Calculated properties

At the PBEsol + non-self-consistent spin-orbit coupling on rescaled r2SCAN geometries level, a freestanding 1.09-nm-thick (112)-oriented thin film of TaP (tantalum phosphide) (I41md, No. 109) (10-atomic-layer slab, asymmetrically terminated, topmost layer Ta) (remark: functionals differ widely on its moments) shows a g(EF), electronic density of states per atom at the Fermi level of 0.494 states/(eV atom).
According to PBEsol on rescaled r2SCAN geometries, a freestanding 0.72-nm-thick (0001)-oriented thin film of TaN (tantalum mononitride) (P-6m2, No. 187) (5 atomic layers thick, Ta-terminated top and bottom, top side covered with 6.7 ordered Cl adatoms per nm²) (remark: a slightly lower magnetic state may exist) has a DOS at EF per conductor atom of 0.364 states/(eV atom).
According to RPBE on rescaled r2SCAN geometries, a freestanding [111]-oriented nanowire, 0.57 nm in diameter, of Ta (tantalum metal) (Im-3m, No. 229) (4 atoms per period) (remark: partly reconstructed from the ideal cut) has a g(EF), electronic density of states per atom at the Fermi level of 0.961 states/(eV atom).
According to r2SCAN on PBEsol geometries, randomly distributed Si_Ti substitutional defects in TiSi2 (titanium disilicide) (Fddd, No. 70) (2.9 defects per 100 lattice sites, i.e. 9% of the Ti sublattice) has a g(EF), electronic density of states per atom at the Fermi level of 0.36 states/(eV atom).
According to GGA-PBEsol, vacancies created by randomly removing Si atoms in Mo5Si3 (pentamolybdenum trisilicide) (I4/mcm, No. 140) (6.2 defects per 100 lattice sites, i.e. 17% of the Si sublattice) has a g(EF), electronic density of states per atom at the Fermi level of 0.67 states/(eV atom).
According to RPBE on rescaled r2SCAN geometries, a freestanding 1.46-nm-thick (100)-oriented thin film of PtAl (P213, No. 198) (12 atomic layers thick, both Al/Pt surface layers 0.92 Å above the subsurface Al/Pt layer as cut) has a g(EF), electronic density of states per atom at the Fermi level of 0.199 states/(eV atom).
According to PBEsol on rescaled r2SCAN geometries, a freestanding 0.94-nm-thick (110)-oriented thin film of Rh (metallic rhodium) (Fm-3m, No. 225) (7 ML thick) (remark: functionals differ widely on its moments) has a g(EF), electronic density of states per atom at the Fermi level of 1.62 states/(eV atom).
According to r²SCAN, a freestanding 1.86-nm-thick (111)-oriented thin film of Cu (copper) (Fm-3m, No. 225) (9 atomic layers thick, top surface covered by an ordered hydrogen overlayer at 9 atoms nm⁻²) has a DOS at EF per conductor atom of 0.286 states/(eV atom).
At the r2SCAN on PBEsol geometries level, randomly placed interstitial C atoms in Ti (P63/mmc) (3.1 per 100 lattice sites) shows a g(EF), electronic density of states per atom at the Fermi level of 0.72 states/(eV atom).
According to r²SCAN, a freestanding 1.84-nm-thick (110)-oriented thin film of CuAl2 (copper dialuminide) (I4/mcm, No. 140) (atomic layers: 17, termination: Al on both faces, as-cut spacing to next Al layer: 1.35 Å) has a g(EF), electronic density of states per atom at the Fermi level of 0.327 states/(eV atom).
At the GGA-PBEsol level, vacancies created by randomly removing Co atoms in CoSi (cobalt monosilicide) (P213, No. 198) (12.0 defects per 100 lattice sites, i.e. 24% of the Co sublattice) shows a g(EF), electronic density of states per atom at the Fermi level of 0.35 states/(eV atom).
At the PBEsol on rescaled r2SCAN geometries level, a freestanding [111]-oriented nanowire, 0.75 nm in diameter, of Al (aluminum) (Fm-3m, No. 225) (19 atoms per period) shows a g(EF), electronic density of states per atom at the Fermi level of 0.395 states/(eV atom).
According to PBEsol on rescaled r2SCAN geometries, a freestanding 1.17-nm-thick (10-10)-oriented thin film of Ru (ruthenium metal) (P63/mmc, No. 194) (ordered oxygen adlayer of 8.7 atoms per nm² on top of a slab of 10 atomic layers, each face cut at a plane of ruthenium 0.78 Å above the next plane) (remark: functionals differ widely on its moments) has a DOS at EF per conductor atom of 1.00 states/(eV atom).
At the LDA on PBEsol geometries level, randomly distributed Ge_Si substitutional defects in WSi2 (tungsten disilicide) (I4/mmm, No. 139) (12.2 defects per 100 lattice sites, i.e. 18% of the Si sublattice) shows a g(EF), electronic density of states per atom at the Fermi level of 0.10 states/(eV atom).
At the RPBE on rescaled r2SCAN geometries level, a freestanding 0.44-nm-thick (100)-oriented thin film of CoSi2 (cobalt disilicide) (Fm-3m, No. 225) (3-atomic-layer slab with two Si-terminated surfaces) shows a g(EF), electronic density of states per atom at the Fermi level of 0.561 states/(eV atom).
According to RPBE on rescaled r2SCAN geometries, a freestanding [2-1-10]-oriented nanowire, 0.48 nm in diameter, of MoP (molybdenum phosphide) (P-6m2, No. 187) (4 atoms per unit cell, composition Mo2P2) has a g(EF), electronic density of states per atom at the Fermi level of 1.30 states/(eV atom).
According to LDA on PBEsol geometries, a random distribution of interstitial oxygen in RhSi (rhodium silicide) (Pnma, No. 62) (6.0 defects per 100 lattice sites) (remark: many defects may have changed form on relaxing) has a g(EF), electronic density of states per atom at the Fermi level of 0.34 states/(eV atom).
According to LDA on PBEsol geometries, randomly distributed Al_Mo substitutional defects in Mo (molybdenum) (Im-3m, No. 229) (12.0 defects per 100 lattice sites) has a g(EF), electronic density of states per atom at the Fermi level of 0.59 states/(eV atom).
According to GGA-PBEsol, randomly distributed Al_Ru substitutional defects in RuAl (ruthenium aluminide) (Pm-3m, No. 221) (11.8 defects per 100 lattice sites, i.e. 24% of the Ru sublattice) has a g(EF), electronic density of states per atom at the Fermi level of 0.33 states/(eV atom).
At the GGA-PBEsol level, vacancies created by randomly removing Si atoms in TiSi (titanium monosilicide) (Pnma, No. 62) (6.2 defects per 100 lattice sites, i.e. 12% of the Si sublattice) shows a g(EF), electronic density of states per atom at the Fermi level of 0.72 states/(eV atom).
According to RPBE on rescaled r2SCAN geometries, a free-standing 0.98 nm diameter [110] nanowire of TiN (Fm-3m) (24 atoms per repeat, as Ti12N12) (remark: a lower magnetic state may have been missed) has a g(EF), electronic density of states per atom at the Fermi level of 0.325 states/(eV atom).
According to RPBE on rescaled PBEsol geometries, a freestanding [0001]-oriented nanowire, 1.05 nm in diameter, of Co (cobalt) (P63/mmc, No. 194) (33 atoms per period) (remark: a lower magnetic state may have been missed) has a g(EF), electronic density of states per atom at the Fermi level of 0.787 states/(eV atom).
At the PBEsol on rescaled r2SCAN geometries level, a freestanding 0.68-nm-thick (110)-oriented thin film of Ir (iridium) (Fm-3m, No. 225) (5 ML thick) (remark: functionals differ widely on its moments) shows a g(EF), electronic density of states per atom at the Fermi level of 1.76 states/(eV atom).
According to PBEsol on rescaled r2SCAN geometries, a freestanding 2.37-nm-thick (111)-oriented thin film of Ag (elemental silver) (Fm-3m, No. 225) (10 ML thick) has a g(EF), electronic density of states per atom at the Fermi level of 0.277 states/(eV atom).